First-principles data

* Sm2O2S (space group P-3m1): r2SCAN (remark: 4f levels left out) ρ 6.83 g/cm^3; vs measured: density 6.87 g/cm³ (X-ray)